Simulation summary

| compound | case | method | remark | result |
|---|---|---|---|---|
| H-terminated Si(001)-(2×1) under −1.5% biaxial strain | reaction Si3H8(g) + H* → SiH3* + Si2H6(g) (exchange with a surface group; the molecule's Si atom gives one of its own H atoms to the leaving group, and takes the surface's) at a surface Si atom, lateral cell area of 2.29 nm² | rev-vdW-DF2//r2SCAN+rVV10 | not checked against measurements | reactant adsorption energy (negative if bound) -0.43 eV; reaction energy from separated reactants to separated products -0.26 eV; reaction energy excluding product desorption (separated reactants to adsorbed products) -0.56 eV; desorption energy of the gaseous product 0.31 eV |
| non-crystalline SiO$_2$ with free OH at an areal density of 1.4 nm⁻² | etch step (*O)3Si(OH) + HCl(g) → (*O)3SiCl + H2O(g) (HCl replacing OH), at the Si atom initially coordinated to four O atoms at 1.62, 1.64, 1.64 and 1.66 Å, breaking the 1.62 Å bond, 1.45 nm² supercell | rev-vdW-DF2//r2SCAN+rVV10 | not checked against measurements; one patch of a glass that a learned potential made; one site of one small amorphous model; the surface is metastable, as it has a lower form | E$_{ads}$ of the reactant (negative if bound) -0.37 eV |